{"formula": "LaCu₂GaSi", "sg": "P4/nmm", "xc": "r²SCAN", "Ga 4s electron count per atom (filled states)": 1.2, "band center ε_4s − EF of occupied Ga states [eV]": -6.29, "Ga 4p electron count per atom (filled states)": 2.4, "band center ε_4p − EF of occupied Ga states [eV]": -2.90, "Si 3p electron count per atom (filled states)": 3.3, "band center ε_3p − EF of occupied Si states [eV]": -2.84}
{"formula": "Zr₄AuGa", "sg": "P4/mcc", "xc": "r²SCAN", "Ga 4p electron count per atom (filled states)": 2.5, "band center ε_4p − EF of occupied Ga states [eV]": -2.10}